Computed values

N-terminated ε-Fe2N-structured Ta2N(−12−11)–Mg(0001) interface
functional: r²SCAN+rVV10
work of separation: 2.40 J/m²
work of adhesion (at most twice the metal's surface energy): 1.33 J/m²
contact angle: 0 degrees
spacing: 1.22 Å

Ir3W on amorphous HfO2
functional: r²SCAN
remark: a learned potential made the glass; this method failed a lab check: effective work function on HfO₂
effective work function: 4.693 eV

4H-SiC covered by Ga0.6Si0.4O1.7
functional: r²SCAN with hybrid band edges
remark: a learned potential made the glass; this method failed a lab check: barrier for electrons
electron barrier: -0.105 eV

interface between Co3In and HfO2
functional: r²SCAN
remark: a learned potential made the glass
work function of the parted electrode: 4.223 eV
unrelaxed work of separation: 0.603 J/m²

I-42d AgInS2(110) on F-43m BeTe(110)
functional: r²SCAN+rVV10
remark: not checked against measurements
valence offset (film less substrate): -0.73 eV
conduction offset (film less substrate): -1.97 eV

V3Si on BeTe(001)
functional: r²SCAN with HSE06 band edges
remark: this method failed a lab check: a barrier's change between two contacts on one III–V crystal; this method failed a lab check: a barrier's change between two nitrides or other such compounds on Si or Ge
electron barrier: 1.74 eV
hole barrier: 0.67 eV

orthorhombic V3B4(001) deposited on SiC(110) [F-43m]
functional: r²SCAN+rVV10
remark: this method failed a lab check: work of separation
work of separation: 4.53 J/m²

cubic Mg2Ge(111) deposited on trigonal HfSe2(0001)
functional: r²SCAN+rVV10
work of separation: 0.70 J/m²
shortest distance across: 2.77 Å
interface dipole: -2.04 eV

orthorhombic Y4C5(010) deposited on tetragonal Ti4O5(101)
functional: r²SCAN+rVV10
work of separation: 3.21 J/m²
shortest distance across: 1.99 Å
contact potential: -0.61 eV

B_Si at the C54-TiSi2(010)/Si(001) interface, areal density 1.35 × 10¹⁴ cm⁻²
functional: r²SCAN
remark: another sort of site lies lower; the contact is strongly strained; an idealized interface; this method failed its lab check
energy relative to the main interface site (in place of Si, in the second atomic layer of C54-TiSi2): 0.34 eV
energy relative to the main interface site (in place of Si, in the interior of C54-TiSi2): 1.92 eV
energy relative to the main interface site (as an interstitial, in the interior of C54-TiSi2): 0.69 eV

NbPt2/c-BN(001)
functional: r²SCAN
interface energy: 3.91 J/m²

AlAs0.6875P0.3125/GaAs on GaAs(001)
functional: HSE06 + SOC
electron barrier from the first layer into the second: 0.062 eV
hole barrier from the first layer into the second: -0.688 eV
computed first layer's gap: 1.930 eV
computed second layer's gap: 1.304 eV

Os/ZnO(10-10)
functional: r²SCAN
interface energy: 3.24 J/m²

amorphous La0.7Ga0.3O1.5 on GaAs
functional: r²SCAN with hybrid band edges
remark: a learned potential made the glass; this method failed its lab check
electron barrier: 1.787 eV
hole barrier: 2.287 eV

ZrSi/Si(100)
functional: r²SCAN
interface energy: 1.62 J/m²

Si→P substitution at the Sc3Si5(11-20)/Si(001) junction interface, areal density 1.12 × 10¹⁴ cm⁻²
functional: HSE06
remark: an idealized interface; the same calculation in r2SCAN failed its lab check
electron barrier: 0.23 eV
hole barrier: 0.92 eV

tetragonal ZrO2(100)/orthorhombic InPO4(011)
functional: r²SCAN+rVV10 with HSE06 band edges
valence offset (film less substrate): 0.50 eV
conduction offset (film less substrate): 1.66 eV

Pmmn Cu3Al(100) on C2/m ZnV2O6(001)
functional: r²SCAN+rVV10
shortest distance across: 1.82 Å
interface dipole: 0.21 eV

Rh/H-terminated diamond(100)
functional: r²SCAN
interface energy: 2.59 J/m²

interface between W3Be and ZrO2
functional: r²SCAN
remark: a learned potential made the glass
work function of the parted electrode: 4.348 eV
unrelaxed work of separation: 3.179 J/m²

cubic BaMoO3(111) deposited on orthorhombic Ta3N5(110)
functional: r²SCAN+rVV10
shortest distance across: 2.06 Å
interface dipole: -0.25 eV

Cm ScAl3N4(010) on P-6m2 WN(0001), which rearranged
functional: r²SCAN+rVV10
remark: this method missed its lab check
electronic permittivity of the film along the normal: 4.81

In0.625Al0.375As0.3125P0.6875/Ga0.1875Al0.8125As heterostructure, pseudomorphic on GaAs(001)
functional: HSE06 + SOC
electron barrier from the first layer into the second: 0.012 eV
hole barrier from the first layer into the second: 0.057 eV
computed first layer's gap: 1.898 eV
computed second layer's gap: 1.967 eV

L12 CuAu3(110) deposited on cubic YNiBi(110)
functional: r²SCAN+rVV10
remark: this method failed a lab check: work of separation
work of separation: 2.19 J/m²